{"formula": "hcp Co", "sg": "P6_3/mmc", "xc": "r2SCAN meta-GGA", "remark": "doubtful: it includes the strain energy of another functional's geometry", "energy relative to the bcc structure [meV/atom]": 30.81}